First-principles data

## corundum-type Ga₂O₃, Au_Ga
DFT-HSE06 results
zero phonon line (hole capture at charge 0): 2.33 eV
relaxation energy (hole capture at charge 0): 1.18 eV
mean phonon energy (hole capture at charge 0): 54 meV
lower bound on the Huang Rhys factor (hole capture at charge 0): 21.7
classical barrier to nonradiative capture (hole capture at charge 0): 0.28 eV
emission peak if radiative (hole capture at charge 0): 1.15 eV

## MgO, C_Mg
DD-RSH-CAM results
zero phonon line (hole capture at charge +1): 4.67 eV
relaxation energy (hole capture at charge +1): 2.39 eV
mean phonon energy (hole capture at charge +1): 100 meV
lower bound on the Huang Rhys factor (hole capture at charge +1): 23.9
classical barrier to nonradiative capture (hole capture at charge +1): 0.55 eV
emission peak if radiative (hole capture at charge +1): 2.29 eV

## ZnSe, C_Zn
DFT-HSE06 results
zero phonon line (hole capture at charge 0): 1.48 eV
relaxation energy (hole capture at charge 0): 0.77 eV
mean phonon energy (hole capture at charge 0): 20 meV
lower bound on the Huang Rhys factor (hole capture at charge 0): 39.0
classical barrier to nonradiative capture (hole capture at charge 0): 0.17 eV
emission peak if radiative (hole capture at charge 0): 0.72 eV

## A-type La₂O₃, Pb_La
r2SCAN with HSE06 band edges results
remark: this method missed its lab check on levels
zero phonon line (electron capture at charge +1): 3.35 eV
relaxation energy (electron capture at charge +1): 1.70 eV
mean phonon energy (electron capture at charge +1): 47 meV
classical barrier to nonradiative capture (electron capture at charge +1): 0.40 eV
emission width at 300 K (electron capture at charge +1): 0.78 eV